Crystal; Case; Functional; Electron work function [eV]; expt.
(11-20) O3-NaTiO2 surface; 7.5 Å slab; DFT-PBE; 1.94; -
(111) body-centered cubic gold surface; 9.4 Å slab; DFT-PBEsol; 5.08; Au (Fm-3m): work function = 5.3 eV (single crystal, (111) face)